Hg2Be3S5 (No. 160) | r2SCAN+D4 | formation energy: -0.74 eV/atom
Pt2CuGa (No. 139) | PET-OMAD-S (machine-learned potential) | formation energy: -0.50 eV/atom
CaZnSn (No. 216) | PET-MAD-S 1.6 (machine-learned potential) | G_Hill: 28.27 GPa | modulus of elasticity (Hill average): 70.30 GPa | single-crystal elastic constant C11: 89.72 GPa | single-crystal elastic constant C12: 23.59 GPa | single-crystal elastic constant C44: 25.46 GPa | Poisson's ratio (Voigt–Reuss–Hill average): 0.243
MgAl2GeN4 (No. 121) | r²SCAN | ρ_calc: 3.895 g/cm^3 | average distance from each atom to its closest neighbor: 1.900 angstrom | a-axis lattice constant: 4.498 angstrom | c-axis length: 8.719 angstrom | ⟨dNN⟩ (Mg site, 4-fold coordination): 2.053 angstrom
ZnHg4SSeTe3 (Cm) | HISS | electron effective mass m*: 0.05 m_0
CdZnAl4O8 (No. 216) | r²SCAN (remark: doubtful) | orientation-averaged phonon thermal conductivity at room temperature: 10.94 W m⁻¹ K⁻¹ | average lattice thermal conductivity of the isotopically pure crystal at room temperature: 11.16 W m⁻¹ K⁻¹
LiCd2InTe2Se2 (No. 42) | PET-MAD-S 1.6+D3(BJ) (machine-learned potential) | volume per atom: 30.0 A^3/atom
Ta3Ni (No. 123) | HSE | lowest optical phonon frequency at Γ (imaginary shown as negative): 104.6 cm⁻¹
Sc4PtAg3 (No. 123) | PET-OMat-S (machine-learned potential) | formation energy: -0.53 eV/atom
HfNH (No. 216) | HSE | calculated electronic band gap: 3.01 eV
K2NiF4-type distrontium titanate, +1.5% biaxial strain in the (110) plane | AM05 | calculated minimum vertical band gap: 2.179 eV
Pb2TiNbO6 (P4/mmm), +1% biaxial strain in the (001) plane | GGA-PBEsol (remark: without LO-TO splitting) | top zone-centre optical mode: 648 cm⁻¹